{"formula": "Lu₂PbI₂", "sg": "R3̄m", "case": "-2.25% biaxial strain in the (0001) plane, other dimensions held", "xc": "r2SCAN+D3(BJ)", "lowest optical phonon frequency at Γ (imaginary shown as negative) [cm⁻¹]": 58.32}
{"formula": "CrB-type YCo", "xc": "SevenNet-l3i5 (machine-learned potential)", "lowest optical phonon frequency at Γ (imaginary shown as negative) [cm⁻¹]": 85.71}
{"formula": "MgSiF₆ (magnesium silicofluoride)", "sg": "Fm3̄m", "xc": "PBEsol", "lowest optical phonon frequency at Γ (imaginary shown as negative) [cm⁻¹]": -47.49, "average electronic part of the relative permittivity": 1.855, "orientationally averaged refractive index in the long-wavelength limit": 1.362, "birefringence (ne − no)": 0.000}
{"formula": "Al₃NP₂", "sg": "P4̄m2", "case": "-1.5% uniaxial strain along [001]", "xc": "PBEsol", "lowest optical phonon frequency at Γ (imaginary shown as negative) [cm⁻¹]": 91.33, "average κL at 300 K [W/mK]": 25.86, "lattice thermal conductivity perpendicular to the c axis at 300 K [W/mK]": 30.44, "c-axis phonon thermal conductivity κph at T = 300 K [W/mK]": 16.69, "directionally averaged lattice thermal conductivity at 300 K without isotope scattering [W/mK]": 25.86}